Computed values

Calculations on Mn2CoNi (P2/m, No. 10) with PBE (remark: not the ground state; doubtful) yield a net magnetic moment of 1.66 μB/atom.